At the r²SCAN level, Ni5Er6Si5I (P-6m2) (remark: 4f moments left out) shows a magnetic moment of 0.00 μB per atom.